We ran r²SCAN+rVV10 on Pu4KBr8 (R-3m, no. 166) and found that its net magnetic moment is 0.00 μB/atom.
When ZrInF5 (P21/c, no. 14) is calculated with r2SCAN meta-GGA, the mean electron effective mass is 2.60 m_e.